Computed values

DFT-r2SCAN predicts that an O atom (bonded to 1 In, 1 Ga and 2 Zn; 2.91 Å from the defect) at an O vacancy holding one H (charge +1; as H on metal; the missing O was bonded to 1 Ga and 2 Zn; nearest metals Ga at 1.7 Å, Zn at 1.8 Å, Zn at 2.4 Å, Zn at 3.3 Å and Zn at 3.4 Å) in underdense amorphous InGaZnO4 of density 5.53 g/cm³ (remark: not checked against measurements; a learned potential made the glass; without the cell's charged background, about 0.2 eV higher per unit of positive charge; with the core hole its sign may differ) has an initial-state ΔBE(O 1s) vs. the O mean in the defect-free film of 0.39 eV and an initial-state oxygen 1s core-electron binding energy minus that of the same atom without the defect of -0.12 eV.